We ran PET-OMAD-S (machine-learned potential) on In4NPAs2 (space group No. 8) (+2.4% biaxial strain in the (001) plane) and found that its strain energy per atom is 8.315 meV atom⁻¹ and its mean in-plane stress (negative in compression) is 2.289 GPa.